Y$_2$Au$_2$In in P4/mbm | r2SCAN | magnetic moment 0.0 μ_B/atom
fluorite-type rhodium dihydride | r2SCAN | atomic volume 7 A^3/atom